Computed values

LDA run on orthorhombic WYO4 (#65), (010) surface plane, 10.3 Å film (remark: doubtful: it includes the strain energy of another functional's geometry) finished: surface formation energy = 0.87 J/m2